[r2SCAN] Mn2NiIn [F-43m]: reflectivity for light of wavelength 450 nm = 49 %, reflectivity for light of wavelength 550 nm = 41 %, reflectivity for light of wavelength 633 nm = 43 %, reflectivity for light of wavelength 650 nm = 43 %